## La-Au-In compound LaAu4In in F-43m
r²SCAN results
density: 13.57 g/cm³
mean distance to the nearest neighbour: 2.979 Å
lattice constant a: 7.988 Å
mean distance from In to its 16 nearest neighbours: 3.348 Å

## cesium copper silver iodide (Cs3CuAgI) in P4/mmm, 1/1 SL
WC results
remark: doubtful: it includes the strain energy of another functional's geometry
formation energy: -0.38 eV per atom

## BaCaCuZn4Ge3 in Pmm2, 1/1 SL
GGA-PBEsol results
density of states within about 0.4 eV of the Fermi level: 0.323 states/eV per atom

## niobium tungsten sulfide (NbWS4) in R-3m, 1/1 SL
rev-vdW-DF2 results
formation energy: -0.92 eV per atom

## hafnium zirconium nickel silicide (HfZrNi2Si4) in P4mm
LDA results
remark: doubtful: it includes the strain energy of another functional's geometry
formation energy: -0.73 eV per atom

## Ti-Ta-Re-Mo compound TiTaRe2Mo2 in Imm2, 1/1 SL
PET-OMAD-S (machine-learned potential) results
elastic Debye temperature: 290.1 K

## WMoP2Br2 in P3m1
evGW@r2SCAN results
calculated band gap: 0.40 eV

## PbZnSeTe, sheet, two layers, turned 180°, Se over Te
HISS results
calculated smallest direct gap: 1.928 eV

## Li2TaNbFe2Sn2 in Pmn2_1, 2/2 SL
mBJ results
remark: doubtful
mean electron effective mass: 0.48 electron masses

## MgAl2Se2S2 in P-4, 2/2 SL
r²SCAN results
formation energy: -1.29 eV per atom

## Lu in P63/mmc
AM05 results
density of states within about 0.4 eV of the Fermi level: 1.527 states/eV per atom

## SrYO2Br in I4mm
MACE-MPA-0 (machine-learned potential) results
elastic constant C11: 97.23 GPa
elastic constant C12: 11.26 GPa
elastic constant C13: 16.54 GPa
elastic constant C33: 46.39 GPa
elastic constant C44: -40.60 GPa
highest zone-centre vibration of the computed cell: 454.5 cm⁻¹

## CsRbCd2SbBi in Pmm2, 1/1 SL
GGA-PBEsol results
formation energy: -0.36 eV per atom

## Ti-Au compound TiAu2 in I4/mmm
LDA results
net magnetic moment: 0.00 μB per atom

## zirconium niobium carbide (ZrNbC) in P3m1, 3/3 SL
PET-OMat-S (machine-learned potential) results
volume: 15.7 Å³ per atom

## Ca2LaScCu2Se6 in Pm, 1/1 SL
GGA-PBEsol results
remark: doubtful
hole mass (harmonic mean over directions): 0.771 m_e